DFT results

Crystal	Space group	System	Theory	Remark	Result	lab value
willemite-II Si3N4	I-43d	neutral Si vacancy, 28-atom cell	r2SCAN	doubtful	highest spin moment of any atom 0.519 μB	-
GaCu3Ca2	P6_3/mmc	(10-10) surface, 4.6 Å thick layer	HSE06	doubtful: it includes the strain energy of another functional's geometry	γ_surf 0.71 J m⁻²	-
USbSe	P4/nmm	(100) surface, 8.2 Å film	PBEsol	-	density of states within about 0.2 eV of the Fermi energy 2.389 states/eV per atom; spin polarization near EF 82.14 %	-
GaPtCa	P-6m2	-	PBEsol	-	formation energy -0.81 eV per atom	-
Ba3Sc2BiO9	P-3m1	Ca substituting for Ba (site 2 of 2), 1 in 6	HSE06	-	substitution energy E_sub 0.48 eV	-
Al5NAs4	Cm	neutral F interstitial, 30-atom cell	r2SCAN	doubtful: a reported test of magnetic order or of stability may not show what is said of it	maximum host-atom displacement 0.848 Å	-
InPdCa4	C2/c	(010) surface, 13.8 Å thick layer	r2SCAN	-	average distance from each atom to its closest neighbor 3.081 Å; geometric slab thickness excluding atomic radii 11.80 Å; minimum atomic pair distance r_min 2.989 Å	-
Ga6NP5	C222	neutral Cu interstitial, 24-atom cell	r2SCAN	-	maximum host-atom displacement 0.094 Å	-
Sn3TaS4Se4	Pm	arsenic on the selenium site (site 1 of 3), sublattice concentration 1/8	mBEEF	doubtful: it includes the strain energy of another functional's geometry	substitution energy E_sub 0.88 eV	-
ScYB4	P6/mmm	neutral yttrium antisite on the scandium site, 24-site supercell, all Δμ = 0 relative to the elemental phases	PET-OMat-S (machine-learned potential)	-	defect formation enthalpy ΔHf 1.02 eV	-
TiZr2SiO8	Cmm2	neutral zirconium vacancy defect (site 2 of 2), 48-atom simulation cell	r2SCAN	-	calculated largest energy gap near the Fermi level 1.683 eV; calculated E_gap (HOMO-LUMO) 0.135 eV	-
InPtRh2	I4/mmm	silver on the indium site, sublattice concentration 1/8	PBEsol	-	substitution energy E_sub 1.61 eV	-
Sn2Ta	P6_222	(0001) surface, 9.8 Å thick layer	optPBE-vdW	-	density of states within about 0.2 eV of the Fermi energy 1.017 states/eV per atom	-
Pt2MoSiGe2	Pmc2_1	(010) surface, 9.3 Å thick layer	PBEsol+DMFT	-	calculated band-gap energy 0.00 eV	-
MoO2	Fm-3m	(311) surface, 8.9 Å thick layer	r2SCAN	-	γ_surf 2.11 J m⁻²	-
Zn7Ti6	R-3m	-	MACE-MPA-0 (machine-learned potential)	-	C44 47.52 GPa; maximum zone-centre phonon frequency ω_max of the modelled cell 262.6 cm⁻¹; ν_VRH 0.304; aggregate compressional wave velocity VP 5.220 km s⁻¹; vt (polycrystal) 2.768 km s⁻¹; Debye temperature from elastic constants 369.3 K	-
Al2Pt7CaBa2	C2/m	-	r2SCAN+SOC	-	density of states within about 0.4 eV of the Fermi energy 0.378 states/eV per atom	-
Hf2Se3Te	P3m1	-	SG4	-	density of states within about 0.4 eV of the Fermi energy 0.182 states/eV per atom	-
Mn3Si	Pmmn	(001) surface, 12.7 Å thick layer	PBEsol	doubtful	calculated band-gap energy 0.00 eV	bulk Mn3Si (Fm-3m): band gap = 0 eV (metallic, no gap)
InNb12Sb3	Pmmm	neutral niobium vacancy defect (site 3 of 5), 32-atom simulation cell	r2SCAN	doubtful: the average over energy may be far from the value at the Fermi level itself, and can even change the other way	density of states within about 0.4 eV of the Fermi energy 0.814 states/eV per atom	-
NiTaP	Pnma	(010) surface, 3.6 Å thick layer	HSE06	-	calculated band-gap energy 0.00 eV	-
La4Ca3	I4/mmm	(101) surface, 7.4 Å thick layer	HSE06	-	work function φ 2.83 eV	-
Mo3Nb2	P4/mmm	(110) surface, 4.5 Å thick layer	r2SCAN+SOC	doubtful: it includes the strain energy of another functional's geometry	γ_surf 2.82 J m⁻²	-
AgCo3Nb2	Ama2	-	r2SCAN	-	formation energy 0.28 eV per atom	-